Simulation summary

rev-vdW-DF2 predicts that an adlayer of atomic H on Mo(321) (1.11 nm² cell) has a mean energy of formation per adsorbate from H₂(g) at 16.2 per nm² of -0.65 eV, a mean energy of formation per adsorbate from H₂(g) at 21.6 per nm² of -0.53 eV and a mean energy of formation per adsorbate from H₂(g) at 23.4 per nm² of -0.46 eV.

RPBE//rev-vdW-DF2 gives an adlayer of atomic Br on Si-terminated Mo5Si3(110) (1.01 nm² cell) (remark: not checked against measurements) a mean energy of formation per adsorbate from Br₂(g) at 8.0 per nm² of -1.18 eV and a mean energy of formation per adsorbate from Br₂(g) at 9.0 per nm² of -0.98 eV.

optB88-vdW//rev-vdW-DF2 predicts that chlorine adatom layer on the CoSi₂(110) surface exposing both cobalt and silicon (slab area 1.21 × 10⁻¹⁴ cm² per cell) (remark: not checked against measurements) has a mean energy of formation per adsorbate from Cl₂(g) at 0.8 per nm² of -1.98 eV, a mean energy of formation per adsorbate from Cl₂(g) at 3.3 per nm² of -1.96 eV, a mean energy of formation per adsorbate from Cl₂(g) at 4.9 per nm² of -1.93 eV, a mean energy of formation per adsorbate from Cl₂(g) at 6.6 per nm² of -1.93 eV, a mean energy of formation per adsorbate from Cl₂(g) at 8.2 per nm² of -1.89 eV and a mean energy of formation per adsorbate from Cl₂(g) at 9.9 per nm² of -1.86 eV.

r²SCAN+rVV10//rev-vdW-DF2 gives surface-bound CH₃CH(CH₂)CH₃ on the mixed Al/Rh-terminated (110) plane of RhAl (slab area 1.01 × 10⁻¹⁴ cm² per cell) (remark: not checked against measurements; lies above a mixture of thinner and denser layers in rev-vdW-DF2) a mean energy of formation per adsorbate from CH₄(g) and H₂(g) at 2.0 per nm² of 2.53 eV.

r²SCAN+rVV10//rev-vdW-DF2 predicts that Si-terminated C54-TiSi₂(111) with an adlayer of Ti atoms (slab area 1.36 × 10⁻¹⁴ cm² per cell) (remark: not checked against measurements; lies above a mixture of thinner and denser layers in rev-vdW-DF2; the program warned about an electronic state; may be far too high, as forms that rebuild the surface were set aside) has an integral formation energy per adsorbate at 13.2 nm⁻², Ti(s) reference of 0.03 eV.

optB88-vdW//rev-vdW-DF2 predicts that OH adlayer/TiSi(210) (Si-terminated, b < c < a) (slab area 0.97 × 10⁻¹⁴ cm² per cell) (remark: not checked against measurements; at best metastable in rev-vdW-DF2) has a mean energy of formation per adsorbate from H₂O(g) and H₂(g) at 8.2 per nm² of -1.00 eV and a mean energy of formation per adsorbate from H₂O(g) and H₂(g) at 10.3 per nm² of -0.96 eV.

r²SCAN+rVV10//rev-vdW-DF2 predicts that an adlayer of atomic O on Hf/N-terminated HfN(100) (1.03 nm² cell) (remark: not checked against measurements; the program warned about an electronic state) has a mean energy of formation per adsorbate from O₂(g) at 1.0 per nm² of -3.90 eV.

RPBE//rev-vdW-DF2 predicts that SiH(ads) on Pt(111) (slab area 1.29 × 10⁻¹⁴ cm² per cell) (remark: the surface itself rearranges; may be far too high, as forms that rebuild the surface were set aside) has a mean energy of formation per adsorbate from SiH₄(g) and H₂(g) at 7.8 per nm² of -1.44 eV.

r²SCAN+rVV10//rev-vdW-DF2 predicts that oxygen adatom layer on the CoAl(110) surface exposing both aluminum and cobalt (slab area 0.91 × 10⁻¹⁴ cm² per cell) (remark: not checked against measurements; the slab's lower magnetic state isn't used) has a mean energy of formation per adsorbate from O₂(g) at 1.1 per nm² of -3.32 eV.

optB88-vdW//rev-vdW-DF2 gives θ-CuAl₂(001) slab with Al termination and a CHC adsorbate layer (slab area 1.46 × 10⁻¹⁴ cm² per cell) (remark: not checked against measurements; the surface itself rearranges) a mean energy of formation per adsorbate from CH₄(g) and H₂(g) at 2.7 per nm² of 3.21 eV, a mean energy of formation per adsorbate from CH₄(g) and H₂(g) at 6.2 per nm² of 3.22 eV and a mean energy of formation per adsorbate from CH₄(g) and H₂(g) at 10.9 per nm² of 3.55 eV.

RPBE//rev-vdW-DF2 gives an adlayer of atomic Ni on Ni(111) (0.85 nm² cell) (remark: not checked against measurements; lies above a mixture of thinner and denser layers in rev-vdW-DF2) an integral formation energy per adsorbate at 4.7 nm⁻², Ni(s) reference of 0.66 eV, an integral formation energy per adsorbate at 7.1 nm⁻², Ni(s) reference of 0.53 eV, an integral formation energy per adsorbate at 9.4 nm⁻², Ni(s) reference of 0.38 eV, an integral formation energy per adsorbate at 11.8 nm⁻², Ni(s) reference of 0.32 eV, an integral formation energy per adsorbate at 14.2 nm⁻², Ni(s) reference of 0.21 eV and an integral formation energy per adsorbate at 16.5 nm⁻², Ni(s) reference of 0.13 eV.

optB88-vdW//rev-vdW-DF2 predicts that atomic oxygen overlayer on the ruthenium (101̄5) surface (slab area 1.35 × 10⁻¹⁴ cm² per cell) has a mean energy of formation per adsorbate from O₂(g) at 14.8 per nm² of -2.22 eV and a mean energy of formation per adsorbate from O₂(g) at 17.7 per nm² of -2.06 eV.

rev-vdW-DF2 gives H-adatom-covered hexagonal MoSi₂(101̄1) (Si-terminated) (slab area 1.07 × 10⁻¹⁴ cm² per cell) (remark: not checked against measurements; lies above a mixture of thinner and denser layers in rev-vdW-DF2) a mean energy of formation per adsorbate from H₂(g) at 9.4 per nm² of -0.24 eV.

optB88-vdW//rev-vdW-DF2 predicts that SiH-covered Ni-terminated δ-Ni₂Si(100), indexed with b < a < c (slab area 1.05 × 10⁻¹⁴ cm² per cell) (remark: not checked against measurements; the surface itself rearranges) has a mean energy of formation per adsorbate from SiH₄(g) and H₂(g) at 13.4 per nm² of -0.44 eV and a mean energy of formation per adsorbate from SiH₄(g) and H₂(g) at 15.3 per nm² of -0.22 eV.

optB88-vdW//rev-vdW-DF2 gives an overlayer of atomic oxygen on the Sc/Si-terminated (010) surface of ScSi (lattice parameters c < a < b) (slab area 1.16 × 10⁻¹⁴ cm² per cell) (remark: not checked against measurements; lies above a mixture of thinner and denser layers in rev-vdW-DF2; the program warned about an electronic state) a mean energy of formation per adsorbate from O₂(g) at 5.2 per nm² of -4.25 eV and a mean energy of formation per adsorbate from O₂(g) at 6.9 per nm² of -4.30 eV.

optB88-vdW//rev-vdW-DF2 gives an adlayer of atomic H on Al/Ni-terminated NiAl(110) (0.94 nm² cell) (remark: not checked against measurements) a mean energy of formation per adsorbate from H₂(g) at 1.1 per nm² of -0.25 eV, a mean energy of formation per adsorbate from H₂(g) at 4.3 per nm² of -0.25 eV, a mean energy of formation per adsorbate from H₂(g) at 6.4 per nm² of -0.21 eV, a mean energy of formation per adsorbate from H₂(g) at 8.5 per nm² of -0.18 eV, a mean energy of formation per adsorbate from H₂(g) at 10.7 per nm² of -0.17 eV and a mean energy of formation per adsorbate from H₂(g) at 12.8 per nm² of -0.14 eV.

optB88-vdW//rev-vdW-DF2 predicts that Ir adatoms on Ir(211) (slab area 1.09 × 10⁻¹⁴ cm² per cell) (remark: not checked against measurements; at best metastable in rev-vdW-DF2; lies above a mixture of thinner and denser layers in rev-vdW-DF2) has an integral formation energy per adsorbate at 17.4 nm⁻², Ir(s) reference of 0.29 eV.

rev-vdW-DF2 gives atomic fluorine overlayer on the rhodium (211) surface (slab area 1.07 × 10⁻¹⁴ cm² per cell) (remark: lies above a mixture of thinner and denser layers in rev-vdW-DF2) a mean energy of formation per adsorbate from F₂(g) at 11.2 per nm² of -2.50 eV.

r²SCAN+rVV10//rev-vdW-DF2 predicts that adsorbed layer of O atoms on Al-terminated Al₃Ti(110) (slab area 1.4 × 10⁻¹⁴ cm² per cell) (remark: not checked against measurements; the surface itself rearranges; lies above a mixture of thinner and denser layers in rev-vdW-DF2; may be too high, as it was run without spin) has a mean energy of formation per adsorbate from O₂(g) at 8.6 per nm² of -4.41 eV and a mean energy of formation per adsorbate from O₂(g) at 10.7 per nm² of -4.48 eV.

RPBE//rev-vdW-DF2 predicts that surface-bound NH on the mixed N/Ti-terminated (100) plane of TiN (slab area 1.07 × 10⁻¹⁴ cm² per cell) (remark: not checked against measurements; the surface itself rearranges; may be far too high, as forms that rebuild the surface were set aside) has a mean energy of formation per adsorbate from NH₃(g) and H₂(g) at 7.5 per nm² of 1.26 eV.

RPBE//rev-vdW-DF2 predicts that atomic oxygen overlayer on the copper (111) surface (slab area 0.9 × 10⁻¹⁴ cm² per cell) (remark: the surface itself rearranges; at best metastable in rev-vdW-DF2; lies above a mixture of thinner and denser layers in rev-vdW-DF2; may be far too high, as forms that rebuild the surface were set aside) has a mean energy of formation per adsorbate from O₂(g) at 11.1 per nm² of -0.70 eV.

r²SCAN+rVV10//rev-vdW-DF2 gives an adlayer of atomic C on W(110) (1.14 nm² cell) (remark: lies above a mixture of thinner and denser layers in rev-vdW-DF2) a mean energy of formation per adsorbate from CH₄(g) and H₂(g) at 5.3 per nm² of 0.81 eV.

rev-vdW-DF2 gives an adlayer of NiCp on Ni/Si-terminated NiSi(010) (axes b < a < c) (slab area 1.16 × 10⁻¹⁴ cm² per cell) (remark: not checked against measurements; a forced packing, past saturation) a mean reaction energy per adsorbate for forming the adlayer from Ni(s), CH₄(g) and H₂(g), at 4.3 nm⁻² of 5.19 eV.

rev-vdW-DF2 predicts that a layer of F adatoms on the Mo/N-terminated β-Mo₂N(001) surface (slab area 1.08 × 10⁻¹⁴ cm² per cell) (remark: not checked against measurements; the surface itself rearranges; may be far too high, as forms that rebuild the surface were set aside) has a mean energy of formation per adsorbate from F₂(g) at 22.2 per nm² of -2.51 eV.